Nb14VSn (P4/mmm, tetragonal), Mo_Nb (site 3 of 5), 1 in 28
functional: r2SCAN+SOC
average DOS within approximately ±0.4 eV of the Fermi level: 1.078 states/eV per atom

LaVN2 (P31, trigonal), O_N, 1 in 18
functional: HSE12s
average DOS within approximately ±0.4 eV of the Fermi level: 0.463 states/eV per atom

Pb2CdSTe2 (P-3m1, trigonal), (11-20) surface plane, 13.0 Å film
functional: r2SCAN+rVV10
remark: doubtful: the cells may differ in a second way, such as a distortion that only some of them made, so their differences needn't come from the stated change
ionisation energy: 5.07 eV

CaMg2CdTeSe3 (Immm, orthorhombic)
functional: PBEsol
vt (polycrystal): 2.548 km s⁻¹
Debye temperature derived from elastic moduli: 293.3 K

ordered In0.2Ga0.8P0.4As0.6 (I-4m2, tetragonal), (100) surface plane, 8.0 Å film
functional: PET-OMat-S (machine-learned potential)
γ_surf: 0.58 J m-2

BeHfSi (P63/mmc), (11-20) surface, 9.2 Å film
functional: LDA
remark: doubtful: it includes the strain energy of another functional's geometry
γ_surf: 2.64 J m-2

CaIr2Ge2 (I4/mmm, tetragonal), V_Ge (q = 0), 25-atom cell
functional: rev-vdW-DF2
average DOS within approximately ±0.4 eV of the Fermi level: 0.439 states/eV per atom

AgCu4Bi (F-43m), Pd substituting for Cu, 1 in 16
functional: r2SCAN+rVV10
substitution energy E_sub: -0.46 eV